{"compound": "NH2/NH-terminated β-Si3N4(0001) (6.0 NH2 nm⁻², 6.0 NH nm⁻²)", "system": "band of the bend of NH bonded to two Si (the higher in wavenumber of 2 such; 2 modes per cell) at the reacting site after the step N-H* + N-Hf(NH2)3* → (N)2Hf(NH2)2* + NH3 (earlier: HfCl4 binds at N-H and loses Cl as HCl, then NH3 replaces the grafted group's Cl with NH2, releasing HCl (three times)), in-plane cell area of 1.5 nm²", "method": "rev-vdW-DF2", "remark": "not checked against measurements; the product may have lower forms", "I_IR per cell (E ⊥ surface) [km/mol]": 11}
{"compound": "adsorbate-free Cu(100)", "system": "band of the symmetric Si-C stretch of CH3 bonded to Si (one mode per cell) at the reacting site after the step SiMe3(NMe2) → SiMe3* + NMe2*, in-plane cell area of 1.0 nm²", "method": "GGA-PBEsol", "remark": "not checked against measurements; the product may have lower forms", "I_IR per cell (E ⊥ surface) [km/mol]": 5.0}
{"compound": "bare Ru(0001)", "system": "band of the bend of SiH bonded to three Ru (mixed with the wag of H bonded to Ru and Si; antisymmetric stretch of H bonded to Ru and Si; the 3rd highest in wavenumber of 3 such; one mode per cell) at the reacting site before the step Cl* + SiH3* → SiH3Cl (earlier: SiH3Cl dissociates at its bond to Cl), 1.0 nm² cell", "method": "r2SCAN+rVV10", "remark": "not checked against measurements", "I_IR per cell (E ⊥ surface) [km/mol]": 0.9}
{"compound": "(101) surface of α-cristobalite SiO2 with 4.9 Q³ silanols/nm²", "system": "band of the scissor of CH2 bonded to C and N (mixed with the antisymmetric deformation of CH3 bonded to C; 2 modes per cell) at the reacting site after the step O-H* + SiMe3(NEt2) → O-SiMe2(NEt2)* + CH4, in-plane cell area of 1.6 nm²", "method": "GGA-PBEsol", "remark": "not checked against measurements; the product may have lower forms; rough, from few k-points", "in-plane infrared intensity I_x + I_y per cell [km/mol]": 20}
{"compound": "Si(100)-(2×1), with one H on each dimer atom", "system": "band of the antisymmetric deformation of CH3 bonded to C (2 modes per cell) at the reacting site after the step Si-H* + Hf(NEtMe)4 → Si-NEtMe* + HfH(NEtMe)3, 1.2 nm² cell", "method": "rev-vdW-DF2", "remark": "not checked against measurements; the product may have lower forms", "I_IR per cell (E ⊥ surface) [km/mol]": 4.4}
{"compound": "amorphous Al2O3 with 7.2 OH per nm²", "system": "band of the O-H stretch of OH bonded to Al and Hf (one mode per cell) at the reacting site after the step O-H* + HfCl4 → O-HfCl3* + HCl, 1.1 nm² cell", "method": "GGA-PBEsol", "remark": "not checked against measurements; one small patch, and a learned potential made the glass; other bonds also changed, which the equation doesn't show; the product may have lower forms", "I_IR per cell (E ⊥ surface) [km/mol]": 31}
{"compound": "adsorbate-free Mo(110)", "system": "band of the symmetric Mo-C stretch of CH3 bonded to three Mo (one mode per cell) at the reacting site before the step Me* + H* → CH4 (earlier: CH4 dissociates at a bond to H), in-plane cell area of 1.1 nm²", "method": "rev-vdW-DF2", "remark": "not checked against measurements", "I_IR per cell (E ⊥ surface) [km/mol]": 0.1}
{"compound": "a-InGaZnO4 terminated by OH at an areal density of 6.9 nm⁻²", "system": "band of the torsion of OH bonded to Ga (mixed with the skeletal bend at Si bonded to four O; Ga-O stretch of O bonded to Ga and Si; 2 modes per cell) at the reacting site after the step O-H* + Si(OEt)4 → O-Si(OEt)3* + EtOH, in-plane cell area of 1.2 nm²", "method": "GGA-PBEsol", "remark": "not checked against measurements; one small patch, and a learned potential made the glass; the product may have lower forms", "I_IR per cell (E ⊥ surface) [km/mol]": 5.1}
{"compound": "(2×1)-reconstructed Si0.5Ge0.5(001) surface terminated with hydrogen except at the reaction site", "system": "band of the antisymmetric Ge-H stretch of GeH3 bonded to Si (4 modes per cell) at the reacting site after the step Ge2H6(g) → GeH3* + GeH3* (at the two atoms of one dimer (bare Si and bare Si)), in-plane cell area of 2.5 nm²", "method": "GGA-PBEsol", "remark": "not checked against measurements; the product may have lower forms", "I_IR per cell (E ⊥ surface) [km/mol]": 21}
{"compound": "bare Ge(100), with buckled dimers (p(2×2))", "system": "band of the rock of CH3 bonded to N (the highest in wavenumber of 4 such; one mode per cell) at the reacting site after the step SiMe3(NMe2) → SiMe3* + NMe2*, 1.3 nm² cell", "method": "GGA-PBEsol", "remark": "not checked against measurements; the product may have lower forms; rough, from few k-points", "in-plane infrared intensity I_x + I_y per cell [km/mol]": 18}
{"compound": "AlN(10-10) with OH and H coadsorbed one per site on all first-layer Al and N atoms respectively", "system": "band of the O-H stretch of hydrogen-bonded OH bonded to Al and Hf (one mode per cell) at the reacting site after the step O-H* + HfCl4 → O-HfCl3* + HCl, in-plane cell area of 0.9 nm²", "method": "GGA-PBEsol", "remark": "not checked against measurements; the product may have lower forms; rough, from few k-points", "in-plane infrared intensity I_x + I_y per cell [km/mol]": 1300}
{"compound": "hydroxylated (-111) surface of monoclinic HfO2 with 2.3 terminal OH/nm² and 2.3 bridging OH/nm²", "system": "band of the rock of CH3 bonded to C (mixed with the twist of CH2 bonded to Al and C; wag of CH2 bonded to Al and C; the lower in wavenumber of 2 such; 4 modes per cell) at the reacting site after the step O-H* + AlEt3 → O-AlEt2* + C2H6, in-plane cell area of 1.3 nm²", "method": "r2SCAN+rVV10", "remark": "not checked against measurements; the product may have lower forms", "I_IR per cell (E ⊥ surface) [km/mol]": 13}
{"compound": "bare Al(111)", "system": "band of the rock of CH3 bonded to Si (the lower in wavenumber of 2 such; 3 modes per cell) at the reacting site after the step SiMe3* → SiMe2* + Me* (earlier: SiMe3(NMe2) dissociates at its bond to NMe2), 1.1 nm² cell", "method": "GGA-PBEsol", "remark": "not checked against measurements; the product may have lower forms", "I_IR per cell (E ⊥ surface) [km/mol]": 4.3}
{"compound": "OH/4H-SiC(0001) (1 ML, Si on-top sites)", "system": "band of the bend of OH bonded to Si (the higher in wavenumber of 2 such; one mode per cell) at the reacting site after the step O-H* + SiMe3(NMe2) → O-SiMe3* + HNMe2, in-plane cell area of 1.0 nm²", "method": "GGA-PBEsol", "remark": "not checked against measurements; an idealized termination; the product may have lower forms", "I_IR per cell (E ⊥ surface) [km/mol]": 13}
{"compound": "GaAs(110) with OH and H coadsorbed one per site on all first-layer Ga and As atoms respectively", "system": "band of the O-H stretch of weakly hydrogen-bonded OH bonded to Ga (one mode per cell) at the reacting site after the step O-H* + MoO2Cl2 → O-MoO2Cl* + HCl, in-plane cell area of 1.4 nm²", "method": "GGA-PBEsol", "remark": "not checked against measurements; the product may have lower forms", "I_IR per cell (E ⊥ surface) [km/mol]": 0.0}
{"compound": "adsorbate-free Ir(111)", "system": "band of the rock of CH3 bonded to Al and Ir (the lower in wavenumber of 2 such; one mode per cell) at the reacting site before the step Cl* + AlMe2* → AlMe2Cl (earlier: AlMe2Cl monomer dissociates at its bond to Cl), in-plane cell area of 1.0 nm²", "method": "rev-vdW-DF2", "remark": "not checked against measurements", "I_IR per cell (E ⊥ surface) [km/mol]": 8.8}